Computed values

crystal & symmetry & system & theory & remark & smallest-magnitude principal value of the ⁶⁹Ga hyperfine tensor [MHz] & intermediate-magnitude principal value of the ⁶⁹Ga hyperfine tensor [MHz] & gallium-69 hyperfine parameter along the principal axis of strongest coupling [MHz] \\
\hline
monoclinic Ga$_2$O$_3$ & - & substitutional W on the Ga site, charge +1, spin 1, on the Ga site with 6 O at a mean 2.00 Å, about C1 symmetry, nucleus: Ga with 6 O at 1.92 to 2.08 Å, 3.1 Å from the atom with the most spin & hybrid DFT (HSE06) & the isotropic part lacks core polarization & 106 & 107 & 112 \\
wurtzite GaN & P6$_3$mc, no. 186 & Mn–Sn defect pair ($\mathrm{Mn_{Ga}}$–$\mathrm{Sn_{Ga}}$), charge 0, spin 5/2, about C1 symmetry, nucleus: Ga with 4 N at 1.90 to 1.96 Å, 3.17 Å from the atom with the most spin, mean of 2 alike & hybrid DFT (HSE06) & the isotropic part lacks core polarization & 7.98 & 8.79 & 10.3 \\